We ran r²SCAN on ordered Ba0.5Ca0.5 [No. 129] and found that its DOS at E_F is 0.73 per eV per atom.
When AgCl8Pb2Sr [No. 10] is calculated with r2SCAN+rVV10, the DOS at E_F is 0.24 per eV per atom.
When LaCoSi [P4/nmm] is calculated with r2SCAN+rVV10, the DOS at E_F is 0.29 per eV per atom.
We ran r²SCAN on Rh4ScZn3 [No. 166] and found that its DOS at E_F is 0.43 per eV per atom.
We ran r²SCAN on In3Mg8 [No. 2] and found that its DOS at E_F is 0.33 per eV per atom.
We ran r²SCAN on CrMoW [No. 107] and found that its DOS at E_F is 0.51 per eV per atom.
When HfZrMo4 [F-43m] is calculated with r²SCAN, the DOS at E_F is 0.49 per eV per atom.
When Cr3SiB4 [Pmmm] is calculated with r²SCAN, the DOS at E_F is 0.31 per eV per atom.
When NiCuP [F-43m] is calculated with r²SCAN, the DOS at E_F is 0.55 per eV per atom.
We ran r²SCAN on Ba2EuO6Re [No. 87] and found that its DOS at E_F is 0.48 per eV per atom.
We ran r²SCAN on GaLa2Pt3 [No. 69] and found that its DOS at E_F is 0.55 per eV per atom.
We ran r²SCAN on Nb3SiB [Cmcm] and found that its DOS at E_F is 0.31 per eV per atom.
When Al12Fe7 [No. 2] is calculated with r²SCAN, the DOS at E_F is 0.38 per eV per atom.
When Ag3Au4Ga [No. 139] is calculated with r²SCAN, the DOS at E_F is 0.25 per eV per atom.
We ran r²SCAN on NiSnS [P213] and found that its DOS at E_F is 0.10 per eV per atom.
When Ga2La2Y [No. 12] is calculated with r²SCAN, the DOS at E_F is 0.65 per eV per atom.